Simulation summary

## InAl4As3Sb2(100) surface (C2, no. 5), slab thickness = 18.8 Å
HSE results
ionization potential: 5.4 eV

## PdNiZn5 (P4/mmm, no. 123), neutral interstitial zinc, supercell size: 28 atoms, reference: pure elements
GGA-PBEsol results
formation energy E_f: -0.6 eV

## Cr5Ir(110) surface (P4/mmm, no. 123), slab thickness = 8.0 Å
r²SCAN results
remark: doubtful
E_vac − EF: 5.0 eV

## Pb2SnSSe2 (P-3m1)
r²SCAN results
unit-cell parameter a: 4.284 Å
lattice parameter c: 10.51 Å

## KClF2 (R-3m, no. 166)
SCAN+rVV10 results
remark: doubtful
reciprocal of the direction-averaged inverse hole effective mass: 3.577 m0

## Pb2SnS2Se (Pm, no. 6), bromine at the sulfur position (site 4 of 4), 1 of 8 replaced
GGA-PBEsol results
computed energy gap between occupied and unoccupied states: 0.000 eV

## As4Se3 (R-3m, no. 166), tellurium at the selenium position (6-fold site), 1 of 21 replaced
HSE06+D3(BJ) results
remark: doubtful: the k-points may have missed a band edge, or a crossing of bands
computed energy gap between occupied and unoccupied states: 0.079 eV

## Sc2InSe (R-3m, no. 166)
r²SCAN results
DOS within ~0.4 eV of EF: 0.479 states/eV per atom

## Y3NiIn2Ga3 (P31m), Cd substituting for Ga, 1 in 9
r²SCAN results
substitutional energy: 0.4 eV

## Sc3GaAlN5 (Imm2), (010) surface, 8.8 Å film
HSE results
ionization potential: 4.5 eV

## K4PbF6 (R-3c, no. 167), neutral lead vacancy, supercell size: 44 atoms, reference: pure elements
GGA-PBEsol results
remark: doubtful
formation energy E_f: 3.5 eV

## TiIrCoAl (P4mm), (110) surface, 8.5 Å film
r²SCAN results
computed electronic band gap: 0.0 eV

## TiGaF5 (C2/c, no. 15), neutral fluorine vacancy (site 3 of 3), supercell size: 28 atoms, reference: pure elements
GGA-PBEsol results
formation energy E_f: 4.0 eV

## YLuCl6 (Fm-3m, no. 225)
PET-MAD-S 1.6 (machine-learned potential) results
Poisson's ratio νH in the Hill approximation: 0.303
polycrystalline longitudinal elastic wave velocity vl: 4.689 km/s
transverse acoustic velocity vT in polycrystalline form: 2.495 km/s
elastic Debye temperature θD: 252.1 K

## Ta3MnGa2C2 (P3m1)
HSE results
largest single-site spin moment (m_max): 2.954 μ_B

## HgZn4S5 (I-4, no. 82), neutral hydrogen interstitial defect, supercell size: 30 atoms, reference: pure elements
GGA-PBEsol results
formation energy E_f: 1.7 eV